Calculated properties

When MgPt₆Cu (No. 225) is calculated with r2SCAN, the L* is 87, the a* is 1, the b* is 5 and the C*_ab is 5. When Y₂IrP (No. 38) is calculated with r2SCAN, the mean Bader charge on yttrium atoms is 1.71 e, the mean Bader charge on iridium atoms is -1.85 e and the mean Bader charge on phosphorus atoms is -1.58 e. We ran r2SCAN on willemite (zinc orthosilicate) and found that its elastic modulus c15 is -0.6 GPa. We ran r2SCAN on CuAg₂Zn (No. 99) and found that its Zn quadrupolar coupling constant C_Q (absolute value) is 0.727 MHz and its frequency of the uppermost Zn NQR line is 0.218 MHz. We ran r²SCAN+rVV10 on C₁₆H₂₈Cu₄I₄N₄O₂S₂ (No. 2) and found that its per-atom electron population of the occupied C(2p) states is 2.8, its mean energy of the filled carbon 2p states measured from the valence band edge is -6.64 eV, its per-atom electron population of the occupied O(2p) states is 4.7, its mean energy of the filled oxygen 2p states measured from the valence band edge is -4.16 eV, its per-atom electron population of the occupied S(3p) states is 3.9 and its mean energy of the filled sulfur 3p states measured from the valence band edge is -4.94 eV. We ran r²SCAN+U+rVV10 on FeNpI6 (P-31m) and found that its magnetization is 0.11 T. When LaAg3Ti4O12 (Im-3) is calculated with r2SCAN, the minimum titanium–oxygen bond distance d_min is 1.97 angstrom, the minimum silver–oxygen bond distance d_min is 2.24 angstrom and the minimum lanthanum–oxygen bond distance d_min is 2.64 angstrom. We ran r2SCAN on MgZrPd₂Zn₂ (No. 164) and found that its DOS at the Fermi level is 0.65 per eV per atom. When Hf₂AlSi (No. 11) is calculated with r2SCAN, the interband contribution to ε_2 at 3 eV is 14 and the interband contribution to ε_2 at 5 eV is 11. We ran r²SCAN+rVV10 on KMnAuS2 (Cmme) and found that its magnetic moment is 0.00 Bohr magnetons per atom. We ran r2SCAN on Sr₃OsN₃ (No. 176) and found that its formation enthalpy is -0.74 eV atom⁻¹. We ran r²SCAN+U on CaNiCoF6 (P42nm) and found that its zz component of the Ca electric-field-gradient tensor in its principal axis system is 2.36 ×10²¹ V/m², its (V_xx − V_yy)/V_zz at the Ca site is 0.03, its Ca quadrupolar coupling constant C_Q (absolute value) is 2.33 MHz, its frequency of the uppermost Ca NQR line is 0.499 MHz, its zz component of the Ni electric-field-gradient tensor in its principal axis system is -1.07 ×10²¹ V/m² and its (V_xx − V_yy)/V_zz at the Ni site is 0.24.